Calculated properties

W23TcN48 (C222) by DFT (r2SCAN) => crystallographic density Dx 5.57 g/cm³, E_compound − E_competing phases 190 meV atom⁻¹, cohesion energy 6.09 eV atom⁻¹, DOS at EF 0.11 per eV per atom
wittichenite BiCu3S3 by HSE06 with spin-orbit coupling => minimum direct gap minus fundamental gap from HSE06 with spin-orbit coupling 0.15 eV, SOC-induced band gap narrowing (HSE06) 0.40 eV
LiPdAl2 (Fm-3m) by DFT (PBEsol) => bulk modulus 114 GPa
Al2BiP (I-42d), Fe substituting for Al (FeAl) by the study of a defect (r2SCAN+rVV10, against HSE06's band edges) => defect formation energy at mid-gap under the most favorable growth conditions 2.62 eV